| Compound | Symmetry | Case | Functional | Electron work function [eV] |
|---|---|---|---|---|
| D019 Fe3Sn | P63/mmc | (21-30)-oriented surface | r²SCAN | 4.27 |
| Co2SiZn | P4/mmm | (001)-oriented surface | r²SCAN | 4.06 |